[transition-state theory on RPBE with r2SCAN+rVV10's prefactor] single W adatom on 1 ML pseudomorphic Mo/Ta(110) (remark: not checked against measurements; the added element's arrangement is assumed; the prefactor is assumed, and may be tenfold off): rate per path of exchange with a surface atom (25 °C) = 1e-06 s⁻¹, rate per path of exchange with a surface atom (100 °C) = 0.0040 s⁻¹, rate per path of exchange with a surface atom (250 °C) = 51 s⁻¹, rate per path of exchange with a surface atom (400 °C) = 9600 s⁻¹
[transition-state theory on RPBE with r2SCAN+rVV10's prefactor] a single W adatom on Cu(111) with Zr in a quarter of its top layer (remark: not checked against measurements; the adatom is metastable, as it's lower once it enters or rearranges the surface; the added element's arrangement is assumed; the prefactor is assumed, and may be tenfold off): rate per path of exchange with a surface atom (25 °C) = 11000 s⁻¹, rate per path of exchange with a surface atom (100 °C) = 440000 s⁻¹, rate per path of exchange with a surface atom (250 °C) = 3.1e+07 s⁻¹, rate per path of exchange with a surface atom (400 °C) = 3.2e+08 s⁻¹